r²SCAN gives sodium bismuth sulfide (NaBiS2) (space group Fd-3m, #227) a volume of 24 Å³/atom.